First-principles data

r2SCAN+rVV10 predicts that NbS<sub>3</sub>-I in P-1, #2 has an averaged Nb self-IFC of 328 N/m and an averaged S self-IFC of 184 N/m. r2SCAN+rVV10 predicts that CrS<sub>4</sub>Te in P2/m, #10 (at 600 K) has a v<sub>median</sub> of heat carriers along the axis of smallest κ of 1.5 km s⁻¹ and a median τ<sub>ph</sub> (heat carriers, lowest-κ direction) of 32 ps. r2SCAN predicts that BiF<sub>7</sub>Sr in P2<sub>1</sub>/m, #11 (remark: without LO-TO splitting) has a highest phonon wavenumber at q = 0 (without LO–TO splitting) of 541 cm-1. HSE06 with spin–orbit coupling predicts that n-type conduction in As<sub>2</sub>K<sub>2</sub>Ni in Cmcm, #63 has a thermoelectric power at 300 K and a carrier density of 1e+18 cm⁻³ of -504 μV K⁻¹, a thermoelectric power at 300 K and a carrier density of 1e+19 cm⁻³ of -306 μV K⁻¹, a thermoelectric power at 300 K and a carrier density of 1e+20 cm⁻³ of -117 μV K⁻¹ and a thermoelectric power at 300 K and a carrier density of 1e+21 cm⁻³ of -51 μV K⁻¹. r2SCAN predicts that SrAs2O6 in P-31m (at 300 K) has a cubic anharmonic force as a percentage of the harmonic force at classical thermal displacements of 11, a Γ<sub>4ph</sub> as a percentage of Γ<sub>total</sub> for heat-carrying phonons of 5 and an off-diagonal contribution to lattice thermal conductivity in percent of 2. r2SCAN with spin–orbit coupling predicts that CuCdAlTe3 in Cm (remark: The undoped crystal's own electrons and holes change the coefficient by 10 μV/K or more up to 10¹⁸ per cm³ at 900 K, and the second set's often at heavier doping and lower temperature too. Those values hang on the gap, and on giving electrons and holes the same relaxation time. r2SCAN usually makes a gap too narrow. HSE06 gives these bands a gap of 1.36 eV) has an intrinsic Seebeck coefficient at 600 K of -382 μV K⁻¹ and an intrinsic Seebeck coefficient at 900 K of -258 μV K⁻¹. r2SCAN with spin–orbit coupling gives AgInS2 in R-3m (remark: The undoped crystal's own electrons and holes change the coefficient by 10 μV/K or more up to 10¹⁹ per cm³ at 600 K and up to 10²⁰ at 900 K, and the second set's often at heavier doping and lower temperature too. Those values, of which some even have their sign reversed, hang on the gap, and on giving electrons and holes the same relaxation time. r2SCAN usually makes a gap too narrow. HSE06 gives these bands a gap of 0.90 eV) an a-axis electrical conductivity per relaxation time σ/τ of the undoped material at 300 K of 0.0054 ×10¹⁸ per Ω m s, an a-axis electrical conductivity per relaxation time σ/τ of the undoped material at 600 K of 0.59 ×10¹⁸ per Ω m s, an a-axis electrical conductivity per relaxation time σ/τ of the undoped material at 900 K of 3.4 ×10¹⁸ per Ω m s, an intrinsic σ/τ along c at 300 K of 0.0059 ×10¹⁸ per Ω m s, an intrinsic σ/τ along c at 600 K of 0.64 ×10¹⁸ per Ω m s and an intrinsic σ/τ along c at 900 K of 3.6 ×10¹⁸ per Ω m s. r2SCAN with spin–orbit coupling gives Cu2InAlSeS3 in P1 (remark: The undoped crystal's own electrons and holes change the coefficient by 10 μV/K or more up to 10¹⁸ per cm³ at 900 K, and the second set's often at heavier doping and lower temperature too. Those values hang on the gap, and on giving electrons and holes the same relaxation time. r2SCAN usually makes a gap too narrow. HSE06 gives these bands a gap of 1.87 eV) an intrinsic thermopower along the most conductive direction at 600 K of -546 μV K⁻¹, an intrinsic thermopower along the most conductive direction at 900 K of -413 μV K⁻¹, a Seebeck coeff. (intrinsic, 2nd most conductive direction, 600 K) of -685 μV K⁻¹, a Seebeck coeff. (intrinsic, 2nd most conductive direction, 900 K) of -452 μV K⁻¹, a S (undoped, third-best conducting axis, 600 K) of -703 μV K⁻¹ and a S (undoped, third-best conducting axis, 900 K) of -443 μV K⁻¹. r2SCAN gives MgCuP₂O₇ in P-1 (at 300 K) a κ<sub>L</sub>,a of 4.9 W m⁻¹ K⁻¹, a lattice thermal conductivity along the b axis of 5.3 W m⁻¹ K⁻¹ and a κ<sub>lat</sub> (c axis) of 4.0 W m⁻¹ K⁻¹. r2SCAN gives O<sub>9</sub>Pb<sub>3</sub>Ti<sub>2</sub>Zr in Pmm2, #25 a frequency ω of the strongest infrared-active mode of 178 cm-1, an IR intensity of the most intense mode of 4007 km/mol, a total IR intensity of 21438 km/mol and a highest infrared-active longitudinal optical mode frequency of 822 cm-1. r2SCAN gives Sr2Zr7O16 in R-3 a dω/dP of the highest-frequency phonon of 5.0 cm-1/GPa, a mode gamma of the highest-energy phonon of 1.21, a smallest Gruneisen parameter of phonon modes at 50 cm-1 and above of 0.89 and a K<sub>0</sub> of 187 GPa. HSE06 predicts that the 2p3/2 core orbital of scandium in BiS<sub>6</sub>Sc<sub>3</sub> in P2<sub>1</sub>/m, #11 has an E<sub>B</sub> measured from E<sub>VBM</sub> of 399.15 eV.